crystal	space group	theory	remark	alloy formation enthalpy from the Cm parent compounds Pd2GeSi and Pt2GeSi [meV per atom]
PtPdGeSi	Cm, No. 8	DFT-PBEsol	doubtful: it includes the strain energy of another functional's geometry	-15.00